Q: What does r2SCAN give for cubic rubidium sulphide(111) surface (18.1 Å film)?
A: The surface energy is 0.18 J/m².

Q: What does PBE give for trigonal Li$_2$MnO$_2$(0001) surface (P-3m1) (15.7 Å film)?
A: The largest spin moment on one atom is 4.328 μB.

Task: estimate the PBE result for rhombohedral Ga$_2$Al$_2$P$_3$As(11-20) surface (R3m) (3.9 Å film).
Answer: calculated smallest direct gap 2.096 eV

Q: What does PBEsol give for rhombohedral Ca$_3$AsPO$_8$ (R3m)?
A: The volume is 12.0 Å³ per atom.

Task: estimate the r2SCAN result for a neutral missing Zn atom in spinel zinc thioaluminate (28-atom cell).
Answer: mean outward shift of the defect site's first shell of neighbours 0.031 Å and largest shift of a host atom 0.033 Å

Task: estimate the PBEsol result for a neutral missing Zn atom (site 2 of 2) in tetragonal MgZn$_3$O$_4$ (I-42m) (32-atom cell).
Answer: net spin moment of the cell 1.982 μB and largest spin moment on one atom 0.320 μB

Q: What does HSE03 give for monoclinic BiSb$_3$S$_2$Te$_4$(010) surface (Cm) (4.2 Å film)?
A: The calculated smallest direct gap is 1.554 eV.

Q: What does PBEsol+D3(BJ) give for trigonal C$_2$As$_2$Te (P-3m1)?
A: The calculated band gap is 0.00 eV.